{"formula": "rutile (titania)", "xc": "HSE06 (on a learned potential's structures, which DFT didn't relax again where its forces were small, with any size correction from that potential's own relaxations, and in HSE06's lattice)", "HSE06 hybrid-functional diffusion barrier of oxygen vacancies along the easiest route [eV]": 1.12}
{"formula": "orthorhombic V3Si2O8(120) surface", "sg": "Cmce", "xc": "r2SCAN+rVV10", "remark": "may be polar", "surface energy per unit area [J m-2]": 1.82}
{"formula": "CePt2Be2N", "sg": "I4/mmm", "case": "(001) surface", "xc": "PBEsol", "surface energy per unit area [J m-2]": 1.68}
{"formula": "orthorhombic Mo-Al compound MoAl2(311) surface", "sg": "Fddd", "xc": "r2SCAN", "work function [eV]": 4.41}
{"formula": "triclinic lithium nickel tungsten oxide (Li2NiW2O8)", "sg": "P-1", "case": "neutral point defect V_O, μ_O at the O-rich limit", "xc": "r2SCAN+U", "formation energy E_f [eV]": 5.35}
{"formula": "monoclinic Rb2B2Se7(11-1) surface", "sg": "C2/c", "xc": "r2SCAN", "surface energy per unit area [J m-2]": 0.12}
{"formula": "orthorhombic Mn-Pd compound MnPd2(100) surface", "sg": "Cmmm", "xc": "r2SCAN", "work function [eV]": 4.54}
{"formula": "hexagonal Mg-Cd compound Mg7Cd", "sg": "P-6m2", "xc": "r2SCAN", "magnetization M [Bohr magnetons per atom]": 0.00}
{"formula": "TiCoNi2", "sg": "Amm2", "case": "(100) surface", "xc": "RPBE", "remark": "on the TiCoNi2 side of (100), next to Co, Ni and Ti", "RPBE activation energy for N2* dissociation [eV]": 1.26, "dissociative adsorption barrier of gas-phase N2 (RPBE) [eV]": 0.74, "final-state energy E_FS for N2 dissociation (adjacent fragments, RPBE) [eV]": 0.38, "E_TS for N2 dissociation in RPBE [eV]": 0.74}
{"formula": "orthorhombic In4Sb3P", "sg": "Pmm2", "xc": "r2SCAN+rVV10", "density ρ [g/cc]": 5.52, "E_compound − E_competing phases [meV per atom]": 25, "cohesive energy E_c [eV per atom]": 3.03}
{"formula": "trigonal InGe2SbTe5", "sg": "P3m1", "xc": "r2SCAN+rVV10", "bulk modulus B_0 [GPa]": 33}
{"formula": "monoclinic Mg-Tl compound Mg7Tl5", "sg": "C2/m", "xc": "r2SCAN+rVV10", "shear modulus μ [GPa]": 10, "Young's modulus [GPa]": 27}
{"formula": "TiIr", "sg": "Pm-3m", "case": "(211) surface", "xc": "r2SCAN+rVV10", "surface energy per unit area [J m-2]": 1.94}
{"formula": "Ba2BiIrO6", "sg": "R-3", "xc": "r2SCAN", "particle elongation (Gibbs–Wulff construction)": 1.04, "particle flatness (Wulff model)": 1, "proportion of the equilibrium particle surface occupied by the dominant facet type [%]": 65, "area-averaged γ of the equilibrium crystal shape (ECS) [J m-2]": 0.60, "formation energy E_f of 5 nm NPs [eV per atom]": -1.827, "Wulff shape sphericity Ψ": 0.89}
{"formula": "Ca2HfO4", "sg": "Pbam", "xc": "HSE06", "atomic volume [Å³/atom]": 13.2}
{"formula": "YNi2Ga5", "sg": "Immm", "xc": "r2SCAN", "particle elongation (Gibbs–Wulff construction)": 1.04, "particle flatness (Wulff model)": 1.051, "proportion of the equilibrium particle surface occupied by the dominant facet type [%]": 36, "area-averaged γ of the equilibrium crystal shape (ECS) [J m-2]": 1.18, "formation energy E_f of 5 nm NPs [eV per atom]": -0.356, "Wulff shape sphericity Ψ": 0.93}